DFT results

| Formula | Symmetry | Case | Functional | Remark | Result | experimental value |
|---|---|---|---|---|---|---|
| half-Heusler RhHfAs(110) | F4̄3m, No. 216 | 6.4 Å slab | r2SCAN | - | surface energy per unit area 1.9 J m-2 | - |
| tetragonal ordered HgSe₀.₄Te₀.₆(100) | I4̄m2, No. 119 | 6.8 Å slab | HSE06 | - | calculated lowest direct band-gap energy E_dir 1.159 eV | - |
| KNaCd2Sb2 | P-3m1 | Ba substituting for K, 1 in 4 | r2SCAN | - | calculated HOMO-LUMO gap 0.000 eV | - |
| orthorhombic RhMgSi₂(010) | Cmcm, No. 63 | 17.9 Å slab | HSE06 | - | electronic DOS in a window of about ±0.2 eV centered on the Fermi energy 0.193 states/eV per atom | - |
| trigonal Cd₂PbSTe₂(112̄0) | P3m1, No. 156 | 11.7 Å slab | sX-LDA | - | calculated band gap 1.8 eV | - |
| Au6AgIn3 | P21/m | - | rev-vdW-DF2 | - | electronic DOS in a window of about ±0.4 eV centered on the Fermi energy 0.300 states/eV per atom | - |
| LiNbO3-type TaLiO₃ | - | antimony incorporated on the tantalum sublattice, 1 out of 14 | HSE06 | - | calculated widest gap in the density of states around EF 5.454 eV; calculated HOMO-LUMO gap 5.454 eV | undoped TaLiO3 (R3c): band gap = 4.7 eV |
| tetragonal Y₄CNO₂ | I4/mmm, No. 139 | neutral missing carbon atom, relative to the pure elements, supercell of 32 atoms | SOGGA | doubtful: it includes the strain energy of another functional's geometry | energy of formation 1.1 eV | - |
| cubic TaH₂(111) | Fm3̄m, No. 225 | 10.4 Å slab | r2SCAN+SOC | - | vacuum work function 4.1 eV | - |
| rhombohedral NiCoMo₂Si₂ | R3m, No. 160 | zinc incorporated on the silicon sublattice (4-fold site), 1 out of 8 | LDA | doubtful: it includes the strain energy of another functional's geometry | substitution energy 0.7 eV | - |
| orthorhombic Cu₅Au₆(001) | Immm, No. 71 | 11.8 Å slab | HSEsol | doubtful: it includes the strain energy of another functional's geometry | surface energy per unit area 1.3 J m-2 | - |
| Al₈Mo₂Nb | - | (100)-oriented film, ~14 Å thick, indexed on the ordered crystal's axes, outermost Al replaced by Ti | r2SCAN | - | vacuum work function 3.7 eV | - |
| tetragonal CoRu₃WSi₅ | P4mm, No. 99 | manganese incorporated on the ruthenium sublattice (next to 1 Co, 4 Ru, 8 Si and 1 W), 1 out of 12 | HISS | - | electronic DOS in a window of about ±0.4 eV centered on the Fermi energy 0.325 states/eV per atom | - |
| tetragonal Ta₄N₅(100) | I4/m, No. 87 | 3.4 Å slab | PBEsol | - | surface energy per unit area 2.2 J m-2 | - |
| LaScAgGa | - | (110) film, about 13 Å thick, with Al for the outermost Ga | PBEsol | - | calculated band gap 0.0 eV | - |
| ScIr2Ga4 | R-3m | - | PET-MAD-S 1.6 (machine-learned potential) | - | elastic constant C44 28.26 GPa; Hill-averaged Poisson ratio 0.372; vL (polycrystal) 4.179 km s⁻¹; isotropic aggregate VS 1.889 km s⁻¹; θD from the mean sound velocity 250.7 K | - |
| monoclinic AlCdCuTe₃(010) | Cm, No. 8 | 8.7 Å slab | r2SCAN | - | ionisation energy 5.1 eV | - |
| CdBr₂ | - | free-standing 2D crystal | PBEsol+D3(BJ) | - | calculated widest gap in the density of states around EF 3.620 eV; calculated HOMO-LUMO gap 3.620 eV | - |
| rhombohedral Co₃RuGe₃Si | R3, No. 146 | - | PBEsol | - | electronic DOS in a window of about ±0.4 eV centered on the Fermi energy 0.616 states/eV per atom; spin polarization near EF -21.16 %; maximum local spin moment 0.291 μB | - |
| MgGeO₃ ilmenite | - | sodium incorporated on the magnesium sublattice, 1 out of 8 | r2SCAN+D3(BJ) | - | total spin magnetic moment of the cell 1 μB; maximum local spin moment 0.116 μB | - |
| tetragonal AlGaAu₂Y | P4/nmm, No. 129 | neutral missing gallium atom, relative to the pure elements, supercell of 30 atoms | MACE-MPA-0 (machine-learned potential) | - | energy of formation 1.3 eV | - |
| monoclinic BiMnCuSe₃(010) | P2₁/m, No. 11 | 7.8 Å slab | HSE06 | not the ground state | calculated band gap 1.6 eV | - |
| tetragonal Co₂RuGeSi₂ | P4mm, No. 99 | - | PBEsol | - | bulk modulus 208 GPa | - |
| monoclinic SnTiSe₄ | P2/c, No. 13 | free-standing 2D crystal, 1 layer thick | rVV10 | - | ionisation energy 5.9 eV | - |